Calculations on a neutral La vacancy (next to 8 La and 4 Mg) in MgLa2Y in P4mm (32-atom cell, from the pure elements) with r²SCAN+SOC (remark: doubtful: it includes the strain energy of another functional's geometry) yield a ΔE$_{f}$ of 1.43 eV.
With HSE, we obtain for a (11-20) film of CuCo$_{3}$ (thickness ≈ 7 Å, indexed as {110} in the underlying cubic cell, Pt substituted for the outermost Cu) an electron work function of 4.61 eV.
With r²SCAN, we obtain for Ga$_{8}$ZnRu$_{3}$Sc$_{3}$ in Pm-3m (distant pair) (remark: doubtful: the cell, or its vacuum, may be too small for this result) a pair association energy (negative favors association) of 0.261 eV.
With r²SCAN, we obtain for a (010)-oriented surface of Bi$_{2}$AuPtBa in P2$_{1}$/m (thickness t = 9.8 Å) an E$_{surf}$ of 0.58 J m-2.
Calculations on a neutral vacant Cd site ($\mathrm{Va_{Cd}}$) in ZnCdMg$_{2}$O$_{4}$ in P4/mmm (32-atom supercell, referenced to the pure elements) with r²SCAN yield a ΔE$_{f}$ of 3.99 eV.
Calculations on Fe$_{4}$Nb$_{2}$Zr$_{2}$As$_{3}$P in Pm with r²SCAN yield a cell volume per atom of 14.1 Å^3/atom.
With HSE, we obtain for the (001) surface of HfSn2GeO8 in Immm (10.0 Å film) a calculated energy band gap of 2.63 eV.
With GGA-PBEsol, we obtain for a (110)-oriented surface of InSc$_{2}$Mg in Pmmm (thickness t = 5.2 Å) a D(E) averaged from about 0.2 eV below to about 0.2 eV above E$_{F}$ of 1.629 states/eV per atom.
With r²SCAN, we obtain for a neutral Pd vacancy (site 2 of 5) in YTi3Pd12 in P4/mmm (32-atom cell, from the pure elements) a ΔE$_{f}$ of 2.19 eV.
With GGA-PBEsol, we obtain for substitutional Ti on the Ta site ($\mathrm{Ti_{Ta}}$) in Ta$_{2}$CuO$_{6}$ in P-1 (1 of 8 replaced) (remark: not the ground state; doubtful: two programs disagree under PBEsol) a M$_{tot}$ per cell of 3 μB.
Calculations on the (100) surface of WMo2Ge6 in Fmmm (4.7 Å film) with MACE-MPA-0 (machine-learned potential) yield an E$_{surf}$ of 1.26 J m-2.
Calculations on Ca2RuAgO6 in R3 with vdW-DF-cx yield a calculated gap between the highest occupied and lowest unoccupied levels of 0.000 eV.
Calculations on Mg4Hf4SbAs3 in Amm2 with optB88-vdW yield a calculated energy band gap of 0.00 eV.
With r²SCAN+D3(BJ)-ATM, we obtain for Pt substituting for Ta (13-fold site) in Ta2Se in P4/nmm (1 in 16) a substitution energy of -0.04 eV.
Calculations on a neutral Ni vacancy in HfNi4Au in F-43m (24-atom cell, from the pure elements) with N12 yield a ΔE$_{f}$ of 1.69 eV.
With r²SCAN, we obtain for Cl substituting for O (next to 3 V) in CaV2O5 in P21/m (1 in 20) a calculated gap between the highest occupied and lowest unoccupied levels of 0.141 eV.
With GGA-PBEsol, we obtain for HgAlBSnO$_{6}$ in R3 a Debye characteristic temperature from elastic data of 264.0 K.
With MS-PBEl, we obtain for a (100)-oriented surface of Pd$_{7}$Pt$_{3}$ in C2/m (thickness t = 6.9 Å) (remark: doubtful: it includes the strain energy of another functional's geometry) an E$_{surf}$ of 1.92 J m-2.
Calculations on Co$_{3}$IrTe$_{8}$ in C2/m with rVV10 yield a frequency of the lowest Γ-point optical mode (negative values denote imaginary frequencies) of 54.24 cm^-1.
With PET-OMAD-S+D3(BJ) (machine-learned potential), we obtain for Cs$_{4}$TeSe$_{5}$ in Cm a modulus of rigidity (Hill average) of 12.11 GPa, a Hill Young's modulus E$_{H}$ of 30.14 GPa, an ω$_{max}$(Γ) of the simulation cell of 218.4 cm^-1, a mixing energy relative to Cs$_{2}$Te$_{3}$ and Cs$_{2}$Se$_{3}$ in the Cmc21 structure of -26.28 meV per atom, a Poisson's ratio (Voigt–Reuss–Hill average) of 0.245 and a longitudinal acoustic velocity (polycrystalline average) of 2.600 km/s.
Calculations on substitutional Hg on the Cu site ($\mathrm{Hg_{Cu}}$) in CdCu$_{2}$GeTe$_{4}$ in I-42m (1 of 8 replaced) with GGA-PBEsol yield a substitution energy of 0.33 eV.
With SCAN+rVV10, we obtain for the (101) surface of Cs2PoCl2Br4 in I4/mmm (18.8 Å film) (remark: doubtful: it includes the strain energy of another functional's geometry) an E$_{surf}$ of 0.12 J m-2.
Calculations on AlNi$_{8}$ in I4/mmm with PBEsol+DMFT yield a largest lasting magnetic moment of any d shell in the paramagnetic regime of 0.231 μB and a max. instantaneous d moment of 1.026 μB.
With GGA-PBEsol, we obtain for a neutral vacant Cs site ($\mathrm{Va_{Cs}}$) in MnGdCsSe$_{3}$ in Cmcm (36 atoms per supercell) (remark: not the ground state) an average outward breathing displacement of the defect's nearest neighbours of -0.008 angstrom and a greatest distance moved by any host atom of 0.185 angstrom.